formula & symmetry & theory & density of states within about 0.2 eV of the Fermi level [states/eV per atom] \\
\hline
hexagonal CaGa$_2$ & P6$_3$/mmc & r²SCAN & 0.093 \\